C2 Sb1 Ta1 (R3m) by r2SCAN+rVV10 (remark: doubtful: the cell is unstable against strain in DFT) -> elastic constant C11 227.3 GPa, elastic constant C12 85.81 GPa, elastic constant C13 4.40 GPa, elastic constant C33 33.33 GPa, elastic constant C44 -8.40 GPa
PbHgSSe (P3m1) by PET-OMat-S (machine-learned potential) -> elastic constant C11 43.32 GPa, elastic constant C12 28.52 GPa, elastic constant C13 31.24 GPa, elastic constant C33 45.48 GPa, elastic constant C44 -4.15 GPa